Computed values

DFT-r2SCAN gives the (001) surface plane of NiSmSrO$_4$ (space group I4mm, #107) a γ$_{surf}$ of 0.98 J/m^2.

DFT-r2SCAN predicts that the (111) surface plane of Al$_2$LiF$_7$ (space group C2/c, #15) has a γ$_{surf}$ of 0.76 J/m^2.

DFT-r2SCAN predicts that the (510) surface of Sr3La4C14 (space group Immm) has a γ$_{surf}$ of 0.66 J/m^2.

DFT-r2SCAN gives the (10$\bar{1}$0) surface plane of NaI (space group P6$_3$/mmc, #194) a γ$_{surf}$ of 0.12 J/m^2.

DFT-r2SCAN predicts that the (103) surface plane of Al$_2$Os$_3$Ge$_2$Si (space group P$\bar{4}$n2, #118) (remark: may be polar) has a γ$_{surf}$ of 2.01 J/m^2.

DFT-PBEsol gives the (10$\bar{1}$0) surface plane of Y$_4$AsSe$_3$ (space group P6$_3$/mmc, #194) a γ$_{surf}$ of 0.86 J/m^2.

DFT-r2SCAN gives the (112) surface of ScNi2B2C (space group I4/mmm) (no spin) a γ$_{surf}$ of 1.80 J/m^2.

DFT-r2SCAN predicts that the (001) surface plane of NaGeTe$_2$ (space group P2/m, #10) has a γ$_{surf}$ of 0.21 J/m^2.

DFT-r2SCAN gives the (0001) surface plane of Hf$_6$Sc$_8$ZnN$_{15}$ (space group R$\bar{3}$m, #166) a γ$_{surf}$ of 0.80 J/m^2.

r2SCAN+U gives the (100) surface plane of TcCuO$_4$ (space group I$\bar{4}$, #82) a γ$_{surf}$ of 0.17 J/m^2.

DFT-r2SCAN predicts that the (111) surface plane of orthorhombic-I ZrO$_2$ (space group Pbca, #61) has a γ$_{surf}$ of 1.26 J/m^2. When ZrO2 (monoclinic, P21/c) is measured, the mean surface energy is 1.9 J/m² (surface enthalpy, derived from calorimetric data).

DFT-r2SCAN predicts that the (20$\bar{1}$) surface plane of Be$_2$Si$_3$O$_8$ (space group C2, #5) (remark: may be polar) has a γ$_{surf}$ of 2.24 J/m^2.

DFT-r2SCAN gives the (001) surface plane of CaB$_2$C$_{14}$ (space group Pm, #6) a γ$_{surf}$ of 0.06 J/m^2.

r2SCAN+rVV10 predicts that the (100) surface plane of Zn$_2$GeP$_2$Te (space group I$\bar{4}$m2, #119) has a γ$_{surf}$ of 0.74 J/m^2.

r2SCAN+rVV10 predicts that the (001) surface plane of SnZn$_3$Cs$_2$Te$_6$ (space group C2/c, #15) has a γ$_{surf}$ of 0.22 J/m^2.

DFT-r2SCAN predicts that the (011) surface plane of MgCu$_2$Te$_2$ (space group Fdd2, #43) (remark: perhaps lowered by a distortion) has a γ$_{surf}$ of 0.32 J/m^2.

DFT-r2SCAN predicts that the (0001) surface plane of Sc$_3$B$_4$O (space group P6$_3$/mmc, #194) has a γ$_{surf}$ of 2.02 J/m^2.

r2SCAN+rVV10 predicts that the (112) surface of RbAgH3 (space group I4/mmm) has a γ$_{surf}$ of 0.32 J/m^2.

DFT-r2SCAN gives the (211) surface of RuPtAl2 (space group P4/mmm) a γ$_{surf}$ of 2.30 J/m^2.

DFT-r2SCAN predicts that the (112) surface plane of Be$_2$SiC$_2$ (space group P$\bar{4}$m2, #115) has a γ$_{surf}$ of 1.96 J/m^2.

DFT-r2SCAN predicts that the (110) surface plane of BiMgLa$_2$ (space group Fm$\bar{3}$m, #225) has a γ$_{surf}$ of 0.52 J/m^2.

DFT-r2SCAN predicts that the (20-25) surface of AlSi7C7N (space group R3m) (remark: may be polar) has a γ$_{surf}$ of 3.32 J/m^2.

DFT-r2SCAN predicts that the (20$\bar{3}$) surface plane of Zr$_2$Hf$_5$N$_2$ (space group C2/m, #12) has a γ$_{surf}$ of 1.68 J/m^2.

DFT-r2SCAN gives the (105) surface plane of Al$_2$Co$_4$MnSc (space group I4$_1$/amd, #141) a γ$_{surf}$ of 2.28 J/m^2.